Mg₂Hf₇O₁₆ (No. 148) by HSE06 -> theoretical min. direct gap 5.237 eV
V₆RuCo (No. 200), -1% [001] uniaxial strain by PET-OMat-S (machine-learned potential) -> V/N 13.0 Å³/atom
Ni₂AgSn₆ (No. 12), +1.5% isotropic strain within the (001) plane by TASK -> theoretical band gap E_g 0.00 eV
Pb4CdS2Se3 (R-3m) by AM05+U -> V/N 26.2 Å³/atom
C₆H₇NO₃ (No. 11) by rVV10 (remark: doubtful) -> hole effective mass (harmonic mean over directions) 2.616 m_0
KRb2Ag3BiSb (R3m) by PBEsol -> electron effective mass m* 0.29 m_0
Hf2NbAl (Cmcm), -3% uniaxial strain along [001], other dimensions held by r2SCAN+SOC -> theoretical band gap E_g 0.00 eV
Ba2Mg6Si2Ge (Cm) by PBEsol -> formation enthalpy -0.29 eV atom⁻¹